Calculated properties

According to DFT-HSE06, hexagonal MnScO3 has a calculated minimum vertical gap between the valence and conduction bands of 2.72 eV.